Calculated properties

Ar at the coincidence interface of Mo(110) with Al-terminated α-Al2O3(0001), most stable site, one solute atom per 0.77 nm², matched at 11:4 surface cells, rotated by 7.1°, Al2O3 strained by 2.4% and -3.9% / DFT (r2SCAN) (remark: an idealized interface, with no sites tried inside the Al2O3; a lower, rearranged form isn't counted) / shortest Ar–Mo interatomic distance involving the solute: 2.41 angstrom / shortest Ar–O interatomic distance involving the solute: 2.46 angstrom / shortest Ar–Al interatomic distance involving the solute: 2.55 angstrom / Bader charge on the Ar solute atom: -0.18 e / V_Vor(Ar solute): 16.2 Å3